First-principles data

Q: What does r2SCAN ΔSCF on r2SCAN+rVV10 geometries give for a surface Zn atom (bonded to 3 O, and to F of the adsorbate; 1.0 Å below the adsorbate-free surface's top heavy atom; one of 3 alike) beside reacted MoF6 (split into F5MoO (with O from the slab, on Zn) and F (on Zn)) on bare wurtzite ZnO(10-10) (coverage 0.75 per nm²) (remark: its lab check passed, but had no case like this; other products may be lower)?
A: The core-level Zn 2p3/2 binding-energy shift (relative to the substrate's own line) is 0.21 eV, the initial-state part of the Zn 2p3/2 shift (relative to the substrate's own line) is -0.02 eV and the final-state (screening) part of the Zn 2p3/2 shift (relative to the substrate's own line) is 0.23 eV.